Calculated properties

Compound & Case & Theory & Remark & Result \\
\hline
Mo(CH2CHCH2)Cp(CO)2 adsorbed on Mo(110) precovered with 11.4 H per nm² & lateral cell area: 1.75 nm² & rev-vdW-DF2 & an adsorbed state may be short-lived & shortest adsorbate-surface Mo-Mo bond length 2.69 Å; minimum adsorbate–surface C–Mo distance 2.06 Å; minimum adsorbate–surface H–Mo distance 2.15 Å; minimum adsorbate–surface O–Mo distance 2.05 Å; d$_{max}$(Mo-C) within the adsorbate 2.46 Å; largest C-C bond length inside the adsorbate 1.52 Å \\
Mo(NH)Br3 adsorbed on Mo/N-terminated β-Mo2N(001) & - & rev-vdW-DF2 & the program warned about an electronic state & shortest adsorbate-surface Mo-Mo bond length 2.83 Å; minimum adsorbate–surface Br–Mo distance 2.63 Å; minimum adsorbate–surface N–Mo distance 2.01 Å; d$_{max}$(Mo-Br) within the adsorbate 2.65 Å; internal Mo-N bond length of the adsorbate 1.87 Å; internal N-H bond length of the adsorbate 1.03 Å \\